Calculated properties

Q: What does DFT (r2SCAN) give for BiFe15Pt40 [P1, triclinic]?
A: The G is 62 GPa and the elastic modulus (E) is 171 GPa.

Task: estimate the DFT (r2SCAN) result for Al8Co2Fe [Immm, orthorhombic].
Answer: G 81 GPa and elastic modulus (E) 202 GPa

Task: estimate the DFT (r2SCAN) result for Ag16Ca6N [Im-3m, cubic].
Answer: G 28 GPa and elastic modulus (E) 75 GPa

Q: What does r2SCAN+rVV10 give for LaMnOSb [P4/nmm, tetragonal]?
A: The G is 39 GPa and the elastic modulus (E) is 98 GPa.

Task: estimate the r2SCAN+rVV10 result for Mg24NiTe32Zn7 [R3m, rhombohedral].
Answer: G 13 GPa and elastic modulus (E) 36 GPa

Task: estimate the r2SCAN+rVV10 result for Cu4S4Zr [I-42m, tetragonal].
Answer: G 36 GPa and elastic modulus (E) 94 GPa

Q: What does DFT (r2SCAN) give for HfZr2O [Pnna]?
A: The G is 78 GPa and the elastic modulus (E) is 198 GPa.

Task: estimate the DFT (r2SCAN) result for HfSi2 [Fddd].
Answer: G 111 GPa and elastic modulus (E) 264 GPa

Q: What does r2SCAN+U give for Ba7SrLa16Cu4Pt4O40 [C2/m]?
A: The G is 51 GPa and the elastic modulus (E) is 136 GPa.

Q: What does r2SCAN+rVV10 give for Ba6OSn2 [P2_1/c, monoclinic]?
A: The G is 14 GPa and the elastic modulus (E) is 34 GPa.

Task: estimate the r2SCAN+rVV10 result for GaLaOSe2 [Pca2_1, orthorhombic].
Answer: G 35 GPa and elastic modulus (E) 88 GPa

Q: What does DFT (r2SCAN) give for AgAl2Zn2 [R-3m, rhombohedral]?
A: The G is 39 GPa and the elastic modulus (E) is 104 GPa.

Task: estimate the DFT (r2SCAN) result for Ga2Mn5Si [C2/m, monoclinic].
Answer: G 77 GPa and elastic modulus (E) 193 GPa

Task: estimate the DFT (r2SCAN) result for Hf6O35SeSr24 [P1, triclinic].
Answer: G 45 GPa and elastic modulus (E) 117 GPa

Task: estimate the r2SCAN+rVV10 result for α-N2SZr2.
Answer: G 87 GPa and elastic modulus (E) 224 GPa

Q: What does DFT (r2SCAN) give for Al9Nb3Ti4 [P4/mmm, tetragonal]?
A: The G is 73 GPa and the elastic modulus (E) is 185 GPa.

Task: estimate the r2SCAN+rVV10 result for SrMg2Pt [Cmcm].
Answer: G 23 GPa and elastic modulus (E) 59 GPa

Task: estimate the r2SCAN+rVV10 result for AgPr5Sn3 [P6_3/mcm, hexagonal].
Answer: G 34 GPa and elastic modulus (E) 86 GPa

Q: What does DFT (r2SCAN) give for BiInO4 [P2/c, monoclinic]?
A: The G is 59 GPa and the elastic modulus (E) is 156 GPa.

Q: What does DFT (r2SCAN) give for Bi4MgO8 [P-1]?
A: The G is 43 GPa and the elastic modulus (E) is 111 GPa.

Task: estimate the DFT (r2SCAN) result for Ni5Ta [Cmmm, orthorhombic].
Answer: G 98 GPa and elastic modulus (E) 258 GPa

Task: estimate the DFT (r2SCAN) result for Nd3Ni4Si4 [Immm].
Answer: G 62 GPa and elastic modulus (E) 157 GPa

Q: What does r2SCAN+U give for CrCuO6Sb [P4_2nm, tetragonal]?
A: The G is 89 GPa and the elastic modulus (E) is 235 GPa.

Q: What does DFT (r2SCAN) give for K3NO3 [I4cm, tetragonal]?
A: The G is 13 GPa and the elastic modulus (E) is 33 GPa.